Calculated properties

Formula & Symmetry & System & Functional & Remark & Result \\
\hline
Hf$_2$Ti$_2$O & P$\bar{3}$m1, No. 164 & same cell size and shape as Hf$_2$Zr$_2$O & r²SCAN & without LO-TO splitting & top zone-centre optical mode 361 cm⁻¹ \\
AgCu & P63/mmc & - & PBEsol & without LO-TO splitting & top zone-centre optical mode 283 cm⁻¹ \\
Fr$_2$Li$_3$Br$_5$ & C2/m, No. 12 & - & PET-MAD-S 1.6+D3(BJ) (machine-learned potential) & - & bulk modulus 17 GPa \\
SrCu$_2$O$_2$ & I4$_1$/amd, No. 141 & - & TM & - & E$_{form}$ -1.37 eV atom⁻¹ \\
Ti$_3$W$_2$Al & P4/mmm, No. 123 & - & PET-OMat-S (machine-learned potential) & without LO-TO splitting & top zone-centre optical mode 299 cm⁻¹ \\
Hf$_3$Se$_5$Te & R3, No. 146 & - & r²SCANh & - & calculated band-gap energy 1.05 eV \\
SnGe$_5$ & P3m1, No. 156 & at a pressure of 1.5 GPa & GFN1-xTB (tight binding) & - & average volume per atom 25.0 Å³/atom \\
RhPtZnSn & Pmmm, No. 47 & - & HSE06 & - & calculated band-gap energy 0.00 eV \\
kesterite Ag$_2$ZnSiSe$_4$ & - & - & PET-MAD-S 1.6 (machine-learned potential) & - & bulk modulus 54 GPa \\
L21 TaNi$_2$Al & - & - & PBEsol & - & average volume per atom 13.0 Å³/atom \\
MgHgZnS$_3$ & Cm, No. 8 & - & PBEsol & doubtful & static relative permittivity 10.8 \\
MgHfCoGa & F$\bar{4}$3m, No. 216 & same cell size and shape as MgHfRhGa & LDA & - & net magnetization 0.00 Bohr magnetons per atom \\
Ta$_2$Nb$_2$CN & Imm2, No. 44 & - & r²SCAN & - & calculated band-gap energy 0.00 eV \\
MoRu3 & P63/mmc & - & r²SCAN & - & density of states N(E) averaged over approximately E$_F$ ± 0.2 eV 0.973 states/eV per atom \\
BaZnInGa$_2$ & Imm2, No. 44 & - & MACE-MPA-0 (machine-learned potential) & - & bulk modulus 41 GPa \\
ordered Ba0.5Sr0.5HfO3 & R3 & - & r²SCAN & - & calculated band-gap energy 5.11 eV \\
Cs$_3$Ag$_3$P$_2$ & R$\bar{3}$m, No. 166 & - & BLYP & doubtful: it relaxed to a cell whose proportions differ from the given one's by over 8% & average volume per atom 36.8 Å³/atom \\
KRb3Pd2H4 & Amm2 & - & HSE06 & - & calculated E$_g$^dir 1.910 eV \\
Zr2VMoGa2 & P-4m2 & - & PBEsol & without LO-TO splitting & top zone-centre optical mode 270 cm⁻¹ \\
ZrTi$_2$O$_6$ & Cm, No. 8 & - & HSE06 & - & calculated band-gap energy 4.68 eV \\
BaZnO$_2$ (barium zincate) & P3$_1$21, No. 152 & - & r²SCAN & - & lowest optical phonon frequency at Γ (imaginary shown as negative) 75.96 cm⁻¹ \\
Ti$_4$Co$_2$AlGa$_5$ & I4mm, No. 107 & - & PET-OMat-S (machine-learned potential) & - & bulk modulus 127 GPa \\
Y3S2 & R-3m & - & r²SCAN+SOC & - & density of states N(E) averaged over approximately E$_F$ ± 0.2 eV 0.853 states/eV per atom \\
SrZn$_2$Cl$_2$F$_4$ & Cm, No. 8 & - & AM05 & - & electron effective mass m* 0.46 mₑ \\